Simulation summary

Crystal	Symmetry	System	Theory	Remark	Result
trigonal FeNiTe	P-3m1	two-dimensional structure, 2-layer stack	LDA	-	electronic DOS in a window of about ±0.2 eV centered on the Fermi energy 0.715 states/eV per atom; spin polarisation of the electronic states near the Fermi level -16.84 %; maximum atom-resolved spin moment 2.169 μ_B; magnetocrystalline anisotropy per atom (positive favours an easy axis over an easy plane) -0.018 meV per atom; magnetocrystalline anisotropy energy per unit film area (positive for an easy axis) -0.268 mJ/m²; local orbital moment on the most magnetic species 0.050 μ_B
CaPtPdIn	F-43m	(110) surface, 9.4 Å film	PBEsol	-	electronic DOS in a window of about ±0.2 eV centered on the Fermi energy 0.346 states/eV per atom
YbZnPb	-	(10-10)-oriented film, t ≈ 8 Å, outermost Zn atoms replaced with Li	r²SCAN	doubtful	electronic DOS in a window of about ±0.2 eV centered on the Fermi energy 0.625 states/eV per atom
Ca2FeN2	C2/m	-	r²SCAN	not the ground state	electronic DOS in a window of about ±0.2 eV centered on the Fermi energy 0.207 states/eV per atom; spin polarisation of the electronic states near the Fermi level -46.67 %; maximum atom-resolved spin moment 1.723 μ_B
AgF2	-	(010)-oriented film, t ≈ 11 Å, outermost F atoms replaced with Br	r²SCAN	doubtful	electronic DOS in a window of about ±0.2 eV centered on the Fermi energy 0.550 states/eV per atom
orthorhombic TiWB2 (010)	Pmc21	film thickness 4.5 Å	MS-PBEl	-	electronic DOS in a window of about ±0.2 eV centered on the Fermi energy 0.463 states/eV per atom
tetragonal HfTaC2 (110)	P4/nmm	film thickness 4.5 Å	r2SCAN+SOC	-	electronic DOS in a window of about ±0.2 eV centered on the Fermi energy 0.302 states/eV per atom
tetragonal ordered TaW0.5Mo0.5 (110)	P4mm	film thickness 6.8 Å	PBEsol	-	electronic DOS in a window of about ±0.2 eV centered on the Fermi energy 1.027 states/eV per atom
hexagonal Ni3C	P6322	-	PBEsol	-	electronic DOS in a window of about ±0.2 eV centered on the Fermi energy 0.646 states/eV per atom
rhombohedral Ir3Co (11-20)	R-3m	film thickness 8.0 Å	LDA	-	electronic DOS in a window of about ±0.2 eV centered on the Fermi energy 1.430 states/eV per atom; spin polarisation of the electronic states near the Fermi level -9.78 %; maximum atom-resolved spin moment 1.622 μ_B
triclinic Pd7Cu4In (001)	P-1	film thickness 19.8 Å	PBEsol	-	electronic DOS in a window of about ±0.2 eV centered on the Fermi energy 0.528 states/eV per atom
tetragonal BaPdP (100)	I41md	film thickness 10.9 Å	TM	-	electronic DOS in a window of about ±0.2 eV centered on the Fermi energy 0.677 states/eV per atom
tetragonal V5Cr4 (100)	I4/mmm	film thickness 8.7 Å	MGGAC	-	electronic DOS in a window of about ±0.2 eV centered on the Fermi energy 1.091 states/eV per atom
monoclinic ZrNb2Te6	C2/m	two-dimensional structure, 2-layer stack	r2SCAN+rVV10	doubtful: the cells may differ in a second way, such as a distortion that only some of them made, so their differences needn't come from the stated change	electronic DOS in a window of about ±0.2 eV centered on the Fermi energy 0.651 states/eV per atom
monoclinic Au2Ag3In2 (100)	C2/m	film thickness 9.6 Å	r2SCAN+SOC	-	electronic DOS in a window of about ±0.2 eV centered on the Fermi energy 0.314 states/eV per atom
tetragonal ordered NbW0.2Mo0.8	P4/mmm	-	r2SCAN+SOC	doubtful	electronic DOS in a window of about ±0.2 eV centered on the Fermi energy 0.634 states/eV per atom
monoclinic Ni5Ge (100)	C2/m	film thickness 11.0 Å	HSE06	doubtful: the run may have ended in a false, metastable or unconverged electronic or spin state	electronic DOS in a window of about ±0.2 eV centered on the Fermi energy 0.263 states/eV per atom; spin polarisation of the electronic states near the Fermi level -4.22 %; maximum atom-resolved spin moment 0.858 μ_B
Mn5Co6Si	Immm	(001) surface, 11.9 Å film	PBEsol	-	electronic DOS in a window of about ±0.2 eV centered on the Fermi energy 0.960 states/eV per atom; spin polarisation of the electronic states near the Fermi level 38.01 %; maximum atom-resolved spin moment 3.256 μ_B
orthorhombic BaPtBi3 (010)	Pmn21	film thickness 19.6 Å	PBEsol	-	electronic DOS in a window of about ±0.2 eV centered on the Fermi energy 0.427 states/eV per atom
BaCu2Al	-	(11-20)-oriented film, around 13 Å in thickness, indices relative to the ordered structure's axes, outermost Ba exchanged for Ca	r²SCAN	doubtful	electronic DOS in a window of about ±0.2 eV centered on the Fermi energy 0.674 states/eV per atom
tetragonal MgSnP (100)	P4/nmm	film thickness 4.4 Å	r2SCAN+SOC	doubtful	electronic DOS in a window of about ±0.2 eV centered on the Fermi energy 0.198 states/eV per atom
tetragonal Sc2Cu2Sn (100)	P4/mbm	film thickness 3.5 Å	N12	-	electronic DOS in a window of about ±0.2 eV centered on the Fermi energy 1.035 states/eV per atom
orthorhombic Au2Ag (100)	Pnma	film thickness 8.7 Å	r²SCAN	doubtful	electronic DOS in a window of about ±0.2 eV centered on the Fermi energy 0.268 states/eV per atom
orthorhombic IrGe (110)	Pnma	film thickness 9.0 Å	HSE06	-	electronic DOS in a window of about ±0.2 eV centered on the Fermi energy 0.348 states/eV per atom